Simulation summary

Compound	Space group	Theory	Result
Bi8Te3	R-3m	r2SCAN+rVV10	ΔHf -0.12 eV/atom
Gd3MgO	Pm-3m	DFT (r2SCAN)	TDDFT absorption depth at 30.4 nm 19.7 nm; TDDFT absorption depth at 58.4 nm 27.8 nm; reflectance at a wavelength of 30.4 nm from time-dependent density functional theory 1.12 %; reflectance at a wavelength of 58.4 nm from time-dependent density functional theory 0.88 %
Lu2GeO5	C2/c	hybrid DFT (HSE06)	theoretical minimum direct energy gap 5.55 eV
cubic perovskite barium zirconate	-	G0W0 from r2SCAN, with spin-orbit coupling where it matters, at 300 K	conduction-band density of states mass from G₀W₀ 0.99 m_0